Formula, Space group, Case, Theory, Remark, Result
HfTi2Cr2N5, R-3m, -, PBEsol, not the ground state, formation energy from the elements -1.34 eV atom⁻¹
Co4Pd5Ni, "P2/m, no. 10", -, EAM (force field), -, Hill-averaged shear modulus GH 60.52 GPa; Young's modulus (Voigt–Reuss–Hill average) 163.7 GPa; Poisson's ratio (Voigt–Reuss–Hill average) 0.352; longitudinal acoustic velocity (polycrystalline average) 5.046 km/s; transverse acoustic velocity vT in polycrystalline form 2.410 km/s; θD from elastic constants 341.7 K
ordered Si0.75Ge0.25S2, "I-42m, no. 121", -, LDA, -, average electron effective mass 0.52 mₑ
FeCo3Au3, Cm, -, r²SCAN, doubtful: it includes the strain energy of another functional's geometry, formation energy from the elements 0.13 eV atom⁻¹
Mo2O3, "R-3c, no. 167", +2% [11-20] uniaxial strain, PBEsol+DMFT, -, maximum PM-phase persistent d-shell moment 0.041 Bohr magnetons; largest instantaneous d-shell moment m_inst 1.631 Bohr magnetons; quasi-particle mass in units of the bare band mass 1.149
Cu2ZnSnS4, I-42m, +2.25% uniaxial strain along [110], r²SCAN, -, energy relative to the unstrained structure 2.728 meV atom⁻¹; uniaxial stress σ (positive in tension) 2.016 GPa
ordered Hf1.5Zr0.5InC, "P-3m1, no. 164", -, optB88-vdW, -, DOS within ~0.4 eV of EF 0.310 states/eV per atom
YSc2InN4, "Cm, no. 8", -, DD-r²SCANH, -, calculated band-gap energy 2.03 eV
Sr2YScPd4Zn4, C2/m, -, PBEsol, -, bulk modulus 64 GPa
Ni5Ge, C2/m, -, vdW-DF2, -, DOS within ~0.2 eV of EF 1.257 states/eV per atom; near-EF spin polarization -28.90 %; highest spin moment of any atom 0.200 Bohr magnetons
ordered ScTe0.5S0.5, "P4/mmm, no. 123", -, PET-OMAD-S (machine-learned potential), -, Hill-averaged shear modulus GH 40.50 GPa; Young's modulus (Voigt–Reuss–Hill average) 105.1 GPa; C11 140.2 GPa; C12 95.13 GPa; C13 23.21 GPa; C33 213.7 GPa
NiMoF6, "R-3, no. 148", -, SOGGA, -, average volume per atom 12.5 Å^3/atom